We ran DFT (r2SCAN) on InP (space group F-43m) (relaxed shear on the (111) plane in the [11-2] direction at a fixed hydrostatic pressure of −2 GPa, stress and strain measured from equilibrium at that pressure) and found that its shortest interatomic distance d(In–P) at the highest stress for pairs that were neighbours before straining is 2.56 Å and its max. In-P interatomic distance at max. stress (zero-strain neighbor list) is 2.68 Å.